Computed values

## Al3Ga5S3Se5 in P3m1, under an applied pressure of 3 GPa
rev-vdW-DF2 results
hole mass (harmonic mean over directions): 0.354 m_e

## BeCd7SeTe7 in R3m
GGA-PBEsol results
hole mass (harmonic mean over directions): 0.181 m_e

## C12H10Cl2HgN2O4 in P-1, under biaxial strain of -4.5% in the (001) plane, other dimensions fixed
LDA results
remark: doubtful
hole mass (harmonic mean over directions): 2.708 m_e

## SnS, sheet, on the lattice of SnSe
GGA-PBEsol results
remark: doubtful
hole mass (harmonic mean over directions): 0.262 m_e

## Pb4CdTe5 in C2/m
LDA results
remark: doubtful: the gap is so narrow that the bands may be inverted
hole mass (harmonic mean over directions): 0.155 m_e

## C8H8OS2 in P-1, under biaxial strain of +1% in the (001) plane
r2SCAN+D3(BJ)-ATM results
hole mass (harmonic mean over directions): 4.417 m_e
energy relative to the unstrained cell: 0.113 meV/atom
mean in-plane stress, positive in tension: 0.246 GPa

## thortveitite-type O7V2Zn2, [010], [100] shear strain component = +1.8%
r²SCAN results
remark: doubtful
hole mass (harmonic mean over directions): 2.406 m_e

## LiNbPtZn in F-43m
N12 results
hole mass (harmonic mean over directions): 0.251 m_e
shear modulus (Hill average): 78.79 GPa
Young's modulus (Hill average): 202.5 GPa
elastic constant C11: 210.1 GPa
elastic constant C12: 130.8 GPa

## Li2CrBr4 in C2/m, +0.8% biaxial strain in the (010) plane
HSE06 results
hole mass (harmonic mean over directions): 2.554 m_e
largest spin moment on one atom: 3.741 μB
energy relative to the unstrained cell: 0.264 meV/atom
mean in-plane stress, positive in tension: 0.240 GPa

## H6MgSr2 in P-3m1, uniaxial strain ∥ [11-20]: +1%
mBEEF results
remark: doubtful
hole mass (harmonic mean over directions): 1.034 m_e

## C16H8S3 in P212121
r2SCAN+rVV10 results
hole mass (harmonic mean over directions): 4.306 m_e

## C5H4Br2OS2 in C2/c
vdW-DF-cx results
hole mass (harmonic mean over directions): 1.187 m_e